Crystal; Case; Method; Remark; Result
α-quartz SiO2(0001) with 9.7 F per nm² and adsorbed H2S; molecularly adsorbed at 0.70 per nm²; CCSD(T)-corrected RPA+rSE//r²SCAN+rVV10; not checked against measurements; adsorbate binding energy E_b (more negative = stronger binding) -0.18 eV
C2H4 adsorbed on Ru(0001) precovered with 9.8 CH per nm²; 1.02 nm² cell; optB88-vdW//rev-vdW-DF2; the same calculation in rev-vdW-DF2 missed its lab check on clean surfaces; "adsorption energy ΔE_ads (exothermic negative) -0.95 eV; shift in adsorption energy vs. the clean surface (positive if weaker) 0.33 eV"
BuSH adsorbed on Si(100)-(2×1), with one Cl on each dimer atom; molecularly adsorbed at 0.85 per nm²; r²SCAN+rVV10; not checked against measurements; adsorbate binding energy E_b (more negative = stronger binding) -0.36 eV
BH3 adsorbed on hydroxylated α-Al2O3(0001), with 15.3 bridging OH per nm²; coverage 0.73 per nm², intact; rev-vdW-DF2//r²SCAN+rVV10; "not checked against measurements; counts from the monomer, though the vapour can be largely dimers"; adsorbate binding energy E_b (more negative = stronger binding) -1.63 eV
aniline adsorbed on bare β-Ga2O3(010); molecularly adsorbed at 0.73 per nm²; rev-vdW-DF2//r²SCAN+rVV10; the surface is metastable, as it has a lower form; adsorbate binding energy E_b (more negative = stronger binding) -1.99 eV
aniline adsorbed on fluorinated monoclinic HfO2(001), with 7.6 bridging F per nm²; molecularly adsorbed at 0.95 per nm²; HSE06-D3//r²SCAN+rVV10; "not checked against measurements; one of several forms of this termination; the surface is metastable, as it has a lower form"; adsorbate binding energy E_b (more negative = stronger binding) -1.67 eV
Sn(NMe2)4 adsorbed on bare anatase TiO2(101); molecularly adsorbed at 0.52 per nm²; r²SCAN+rVV10; not checked against measurements; adsorbate binding energy E_b (more negative = stronger binding) -2.50 eV
acetic acid adsorbed on β-Si3N4(0001) with 6.0 F and 6.0 NH per nm²; molecularly adsorbed at 0.67 per nm²; CCSD(T)-corrected RPA+rSE//r²SCAN+rVV10; not checked against measurements; adsorbate binding energy E_b (more negative = stronger binding) -0.60 eV
atomic O adsorbed on Pt(111), with a quarter layer of O in fcc hollows (2×2); surface concentration 0.94E14 cm-2; r²SCAN+rVV10; not checked against measurements; "adsorbate binding energy E_b (more negative = stronger binding) -3.63 eV; E(adsorbate/surface) − E(surface) − ½E(O2) -0.79 eV"
Mo(N(CH3)2)4 adsorbed on Mo(111); -; r²SCAN+rVV10//rev-vdW-DF2; the same calculation in rev-vdW-DF2 missed its lab check; "adsorption energy ΔE_ads (exothermic negative) -4.00 eV; ΔE_form (ref. Mo(s), CH4(g), NH3(g), H2(g)) 6.24 eV"
CoCp2 adsorbed on bare C54-TiSi2(001); coverage 0.64 per nm², intact; optB88-vdW; "not checked against measurements; partly dissociated, with a bond stretched by over 18%; the thin slab distorts; the surface is metastable, as it has a lower form"; adsorbate binding energy E_b (more negative = stronger binding) -3.16 eV
TaF5 adsorbate on dimerized Si0.5Ge0.5(100), 2×1 reconstruction, every dimer atom carrying exactly one H; molecularly adsorbed at 0.82 per nm²; rev-vdW-DF2//r²SCAN+rVV10; "not checked against measurements; one random arrangement of the alloy; counts from the monomer, though the vapour can be largely dimers"; adsorbate binding energy E_b (more negative = stronger binding) -0.51 eV
Hacac adsorbed on Si-terminated MnP-type RhSi(011) (axes b < a < c); Hacac: acetylacetone (enol); rev-vdW-DF2; this method missed its lab check; "adsorption energy ΔE_ads (exothermic negative) -1.43 eV; formation energy taking CH4(g), H2O(g) and H2(g) as reference states 3.87 eV"
CO2 adsorbed on a bare MgO(100) slab; molecularly adsorbed at 0.71 per nm²; r²SCAN+rVV10; -; adsorbate binding energy E_b (more negative = stronger binding) -0.80 eV
CH3CH(CH3)NCCHNC(CH3)CH3 adsorbed on Co/Si-terminated CoSi(100); -; RPBE//rev-vdW-DF2; the same calculation in rev-vdW-DF2 missed its lab check; "adsorption energy ΔE_ads (exothermic negative) -1.18 eV; formation energy taking CH4(g), NH3(g) and H2(g) as reference states 9.85 eV"
MeOH adsorbate on a clean NiAl(110) surface; molecularly adsorbed at 1.08 per nm²; vdW-DF2; the same calculation in r2SCAN+rVV10 missed its lab check; adsorbate binding energy E_b (more negative = stronger binding) -0.54 eV
GaMe3 adsorbed on fluorinated rutile SnO2(110), with 4.7 terminal F and 4.7 bridging F per nm²; coverage 0.78 per nm², intact; r²SCAN+rVV10; "not checked against measurements; partly dissociated, with a bond stretched by over 18%; the gap nearly closes, so it's sensitive to the cell and method; depends on the slab's thickness; at best metastable, as a reacted form is lower in r2SCAN+rVV10"; adsorbate binding energy E_b (more negative = stronger binding) -1.03 eV
TiCl4 adsorbed on a bare GaSb(110) slab; molecularly adsorbed at 0.63 per nm²; HSE06-D3//r²SCAN+rVV10; the same calculation in r2SCAN+rVV10 missed its lab check; adsorbate binding energy E_b (more negative = stronger binding) -1.15 eV
Mo(NMe2)4 adsorbed on Co(0001), with a full layer of H in fcc hollows; molecularly adsorbed at 1.19 per nm²; vdW-DF2; not checked against measurements; adsorbate binding energy E_b (more negative = stronger binding) -1.14 eV
MoF4 adsorbed on the Si-terminated (112) surface of tetragonal MoSi2; -; RPBE//rev-vdW-DF2; "the same calculation in rev-vdW-DF2 missed its lab check; some starts fell apart, so it may be short-lived"; "adsorption energy ΔE_ads (exothermic negative) -1.91 eV; formation energy referenced to solid Mo and gas-phase HF and H2 -1.94 eV"
Si2H6 on mono-Cl-terminated Ge(100)-(2×1), both dimer atoms carrying one Cl each; molecularly adsorbed at 0.78 per nm²; RPBE-D3//r²SCAN+rVV10; "not checked against measurements; at best metastable, as a reacted form is lower in r2SCAN+rVV10"; adsorbate binding energy E_b (more negative = stronger binding) -0.21 eV
WOCl4 adsorbed on the Si-terminated (112) surface of tetragonal WSi2; -; optB88-vdW//rev-vdW-DF2; "the same calculation in rev-vdW-DF2 missed its lab check; some starts fell apart, so it may be short-lived"; "adsorption energy ΔE_ads (exothermic negative) -2.41 eV; ΔE_form (ref. W(s), HCl(g), H2O(g), H2(g)) -4.13 eV"
AlH3 on Ir(111); -; rev-vdW-DF2; "this method missed its lab check; a bond is so stretched that an adsorbate may be little more than its pieces"; "adsorption energy ΔE_ads (exothermic negative) -4.26 eV; formation energy relative to Al(s) and H2(g) -2.88 eV"
SiH2I2 adsorbed on Si-terminated ZrSi2(021) (axes c < a < b); -; optB88-vdW//rev-vdW-DF2; "the same calculation in rev-vdW-DF2 missed its lab check; some starts fell apart, so it may be short-lived"; "adsorption energy ΔE_ads (exothermic negative) -0.73 eV; formation energy taking HI(g), SiH4(g) and H2(g) as reference states -2.10 eV"